Q: What does DFT-LDA give for Pd3Pt5 in P2/m?
A: The unit-cell edge length a is 5.492 angstrom, the cell length b is 2.739 angstrom, the unit-cell edge length c is 7.748 angstrom and the interaxial angle β in the conventional cell is 90.04 degrees.